Computed values

According to r2SCAN+rVV10, the cesium bismuth copper oxide Cs3Bi2Cu3O6 in R-3m has a density of 5.85 g/cm3, an energy above the convex hull of competing phases of 102 meV/atom and a crystal binding energy relative to isolated atoms of 3.73 eV per atom. At the r²SCAN level, KZr30Ge6Si2N10Te4 in P2/m shows an atomic volume of 19.0 A^3/atom.